{"compound": "low-density a-InGaZnO₄ model with ρ = 5.24 g·cm⁻³", "system": "O atom (bonded to 1 In, 1 Ga and 1 Zn at 1.80 to 2.17 Å) (the lower in coupling of 2 such), defect-free, quenched sample 6", "method": "r²SCAN with semicore states", "remark": "such values missed their lab check; a learned potential made the glass; the sign means little, as η is near 1", "¹⁷O quadrupole coupling constant (C_Q) [MHz]": 4.34}